{"formula": "monoclinic TaNbW2C4", "sg": "P2/m", "case": "(100) plane strained biaxially by -0.5%", "xc": "DFT-r2SCAN", "first-shell W bond distance (max.) [Å]": 2.197, "strain perpendicular to the (100) plane [%]": 0.435}
{"formula": "orthorhombic WMo3", "sg": "Pmma", "case": "[001] axis strained uniaxially by +3.6%", "xc": "DFT-PBEsol", "first-shell W bond distance (max.) [Å]": 2.780, "average transverse strain [%]": -0.979}
{"formula": "monoclinic TiW", "sg": "P2_1/m", "case": "(001) plane strained biaxially by +1.5%", "xc": "DFT-PBEsol", "first-shell W bond distance (max.) [Å]": 3.247, "strain perpendicular to the (001) plane [%]": -1.703}
{"formula": "monoclinic WMo", "sg": "C2/m", "case": "[010] axis strained uniaxially by +1.5%", "xc": "DFT-PBEsol", "first-shell W bond distance (max.) [Å]": 2.749, "average transverse strain [%]": -0.435}
{"formula": "orthorhombic TiWO5", "sg": "Amm2", "case": "[010] axis strained uniaxially by -1.6%", "xc": "DFT (LDA)", "first-shell W bond distance (max.) [Å]": 2.013, "average transverse strain [%]": 0.506}
{"formula": "orthorhombic WMo3Se8", "sg": "Imm2", "xc": "PBE+D3(BJ)", "first-shell W bond distance (max.) [Å]": 2.534}
{"formula": "orthorhombic W2RuFe3", "sg": "Ama2", "xc": "DFT-PBEsol", "first-shell W bond distance (max.) [Å]": 2.925}
{"formula": "monoclinic TaW5N6", "sg": "Pm", "case": "(001) plane strained biaxially by +0.8%", "xc": "DFT-r2SCAN", "first-shell W bond distance (max.) [Å]": 2.263, "strain perpendicular to the (001) plane [%]": -0.688}
{"formula": "monoclinic WMoN2", "sg": "C2/m", "case": "[010] axis strained uniaxially by -0.5%", "xc": "DFT-PBE", "first-shell W bond distance (max.) [Å]": 2.197, "average transverse strain [%]": 0.126}
{"formula": "monoclinic W4Se7Te", "sg": "Cm", "case": "[010] axis strained uniaxially by +1.6%", "xc": "PBE+D3(BJ)", "first-shell W bond distance (max.) [Å]": 2.715, "average transverse strain [%]": -0.273}
{"formula": "monoclinic W4Se5Te3", "sg": "Cm", "case": "(100) plane strained biaxially by +0.8%", "xc": "PBE+D3(BJ)", "first-shell W bond distance (max.) [Å]": 2.729, "strain perpendicular to the (100) plane [%]": -0.333}
{"formula": "WRe7", "sg": "Pmmm", "case": "+3% uniaxial strain along [100]", "xc": "DFT-PBEsol", "first-shell W bond distance (max.) [Å]": 2.836, "average transverse strain [%]": -0.850}